gas-phase reaction Ru(C6H6) + Si(NH2)4 → RuH(NHSi(NH2)3)(C6H6), second reactant: a molecular model of an amino group; surface modeled: silicon nitride by ωB97X-D3(BJ) (remark: the new group bends back onto the metal, which a surface may not allow) → Hirshfeld charge on the Ru in the product 0.34 e
WC in P-6m2, freestanding 0.71-nm-thick (0001)-oriented thin film, atomic layers: 5, termination: W on both faces by RPBE on rescaled r2SCAN geometries (remark: not checked against measurements) → excess energy over the bulk crystal (0 K, surplus atoms referred to W metal) 0.592 eV/atom, excess energy per nominal surface area (0 K, surplus atoms referred to W metal) 3.18 J/m²
reaction TiCl(OH)(g) → Ti(OH)(g) + Cl(g) by PBE0-D3(BJ)//ωB97X-D3(BJ) (remark: not checked against measurements; a ground state's spin is unsure) → bond dissociation energy at 0 K 5.11 eV
amorphous SiO₂ with a surface OH density of 4.1 nm⁻², Cl atom (in Cl2Zr; bonded to Zr; one of 2 alike) of the adsorbed product of the step O-H* + O-ZrCl3* → (O)2ZrCl2* + HCl (earlier: ZrCl4 binds at O-H and loses Cl as HCl), coverage 0.69 × 10¹⁴ cm⁻² by r2SCAN on r2SCAN+rVV10 geometries (remark: one small patch, and a learned potential made the glass; the surface is metastable, as it has a lower form; the product may have lower forms) → Bader charge of Cl (ground state) -0.62 e, Bader charge of Cl (with the core hole, counting its charge) 0.11 e, adsorbate's gain of Bader electrons with the core hole (which overstates the charge transfer) 0.20, range of the initial-state Cl 2p3/2 shifts over the like atoms (highest less lowest) 0.13 eV